DFT results

missing O atom near the SiO2-on-Si3N4 interface, 4.1 Å from interface 2 in a-SiO2, coordinated by 2 Si by HISS (remark: one site in one model; a metastable level in HSE06; not converged with the cell's size; the same calculation in HSE06 missed its lab check) → 0/-1 CTL referenced to the VBM of amorphous Si3N4 2.23 eV